Simulation summary

## SiBrCl2 on the Si-terminated (111) surface of C54-phase TiSi2
rev-vdW-DF2 results
nearest-neighbour Si_ads–Ti_surf distance: 2.58 Å
shortest Si(adsorbate)–Si(surface) bond length: 2.87 Å
Cl–Si bond length in the adsorbate: 2.11 Å
Si–Br bond length in the adsorbate: 2.36 Å

## SiH2I adsorbate on the Si termination of TiSi(210) (axis convention b < c < a)
rev-vdW-DF2 results
remark: some starts fell apart, so it may be short-lived
nearest-neighbour Si_ads–Ti_surf distance: 2.50 Å
shortest Si(adsorbate)–Si(surface) bond length: 2.70 Å
nearest-neighbour H_ads–Ti_surf distance: 1.98 Å
nearest-neighbour I_ads–Ti_surf distance: 2.86 Å
longest intra-adsorbate Si-H bond length: 1.60 Å
Si–I bond length in the adsorbate: 2.79 Å

## SiH3(NMe2) on the adsorbate-free Ti(0001) surface, coverage 0.84 per nm², reacted: split into SiC2H6N (on Ti) and 3 × H (on Ti), 3 Si-H bonds opened
r²SCAN+rVV10 results
remark: the slab's magnetism is unchecked; the slab's magnetism is probably much exaggerated
shortest interfacial Si-Ti bond, adsorbate Si to substrate Ti: 2.53 Å
shortest interfacial H-Ti bond, adsorbate H to substrate Ti: 1.96 Å

## SiH3CH3/Ti5Si3(0001) with mixed Si/Ti termination
rev-vdW-DF2 results
remark: the program warned about an electronic state
nearest-neighbour Si_ads–Ti_surf distance: 2.61 Å
nearest-neighbour H_ads–Ti_surf distance: 1.85 Å
C–H bond length in the adsorbate: 1.10 Å
C–Si bond length in the adsorbate: 1.88 Å
Si–H bond length in the adsorbate: 1.66 Å

## SiH2Cl2 adsorbed on bare Ti-terminated TiN(111), molecularly adsorbed at 1.08 per nm²
r²SCAN+rVV10 results
remark: the slab's magnetism is unchecked; the slab's magnetism is probably much exaggerated; at best metastable, as a reacted form is lower in r2SCAN+rVV10
shortest interfacial Si-Ti bond, adsorbate Si to substrate Ti: 2.47 Å
shortest interfacial Cl-Ti bond, adsorbate Cl to substrate Ti: 2.45 Å
shortest interfacial H-Ti bond, adsorbate H to substrate Ti: 1.84 Å
largest adsorption-induced change in Si-Cl bond length: 0.311 Å
largest adsorption-induced change in Si-H bond length: 0.220 Å